DFT results

crystal; system; theory; remark; principal ²⁷Al hyperfine coupling of smallest magnitude [MHz]; principal ²⁷Al hyperfine coupling of second-largest magnitude [MHz]; largest-magnitude principal value of the ²⁷Al hyperfine tensor [MHz]
AlN; nitrogen interstitial neighboring a hafnium atom occupying an aluminum lattice site, charge +1, spin 1/2, about C1 symmetry, nucleus: Al with 4 N at 1.85 to 1.87 Å, 2.75 Å from the atom with the most spin; DFT-HSE06; the isotropic part lacks core polarization; 49.7; 49.9; 71.6
corundum (Al2O3); vacant aluminum site neighboring a zinc atom occupying an aluminum lattice site, charge -2, spin 1, about C1 symmetry, nucleus: Al with 6 O at 1.83 to 1.99 Å, 1.92 Å from the atom with the most spin; DFT-HSE06; the isotropic part lacks core polarization; -10.4; -12.3; -12.4